First-principles data

crystal & space group & case & theory & remark & result \\
\hline
Ca2Pt2Pd2P3 & I-4m2 & - & PET-MAD-S 1.6 (machine-learned potential) & - & formation energy from the elements -1.06 eV atom⁻¹ \\
Al3Ga2RuSc3 & P-62m, #189 & (10-10) face, 17.2 Å film & HSEsol & doubtful: it includes the strain energy of another functional's geometry & E_surf 1.78 J/m² \\
P3SSc8Te3 & R-3m, #166 & neutral tellurium-on-scandium antisite (Te_Sc) (5-fold site), 30-atom cell & HSE06 & - & mean density of states in a window of roughly ±0.4 eV centred on E_F 0.345 states/eV per atom \\
Ir2Ti & Cmmm, #65 & - & PET-OMAD-S (machine-learned potential) & - & mean atomic volume 14.3 Å^3/atom \\
Ge2Si2Ti3V & Pmmm, #47 & neutral titanium vacancy (Vac_Ti) (site 3 of 3), 32-atom cell & HSE06 & - & mean density of states in a window of roughly ±0.4 eV centred on E_F 0.417 states/eV per atom \\
LaLu3SSeTe2 & Pm, #6 & - & r²SCAN & - & average distance from La to its 6 nearest neighbors 3.066 angstrom; average distance from Lu to its 6 nearest neighbors 2.926 angstrom \\
powellite (CaMoO4) & - & lutetium atom occupying a calcium lattice site (Lu_Ca), 12.5% Lu & r²SCAN+rVV10 & - & total spin magnetic moment of the cell 1 μ_B; highest spin moment of any atom 0.226 μ_B \\
Ga3BAs4 & P1 & neutral As-on-Ga antisite (site 2 of 3), 32-atom cell & HSE06 & - & calculated largest eigenvalue gap in the neighborhood of the Fermi level 0.487 eV; calculated ε(lowest unoccupied) − ε(highest occupied) 0.322 eV \\
Al4Ca3Sn2 & P31m, #157 & neutral aluminum vacancy (V_Al) (9-fold site), 54-atom cell, from the pure elements & r²SCAN+D3(BJ)-ATM & - & formation energy E_f 1.02 eV \\
Cu2DySi2 & I4/mmm, #139 & (100) face, 5.9 Å film & r²SCAN & doubtful: the cell isn't fully relaxed & total magnetic moment per atom 0.96 μB/atom \\
AsS5Sc6 & C2/m, #12 & (010) face, 5.5 Å film & PBEsol & - & mean density of states in a window of roughly ±0.2 eV centred on E_F 0.451 states/eV per atom \\
Pt3Sn & P63/mmc, #194 & - & r²SCAN & - & length of lattice vector a 5.711 angstrom; cell parameter along the c axis 4.631 angstrom; ρ 17.87 g/cm3; nearest-neighbor distance averaged over all atoms 2.840 angstrom; minimum distance between any two atoms 2.837 angstrom \\
BRh6Sc2 & Fm-3m, #225 & - & HSE06 & doubtful: it includes the strain energy of another functional's geometry & formation energy from the elements -0.96 eV atom⁻¹ \\
P2SbTi5 & I4/mcm, #140 & - & r²SCAN & - & formation energy from the elements -1.06 eV atom⁻¹ \\
As5Ba2P & Cm, #8 & - & r²SCAN & - & direction-averaged hole mass m_h (harmonic mean) 0.559 m_0; isotropic shear modulus μ (Hill approximation) 22.20 GPa; modulus of elasticity (Hill average) 56.20 GPa; mixing enthalpy with respect to C2/m BaP3 and C2/m BaAs3 6.628 meV/atom; Poisson's ratio (Hill) 0.266; polycrystalline longitudinal elastic wave velocity v_l 3.704 km s⁻¹ \\
F6RuTl & R-3m, #166 & (11-20) face, 7.7 Å film & optPBE-vdW & - & total magnetic moment per atom 0.38 μB/atom \\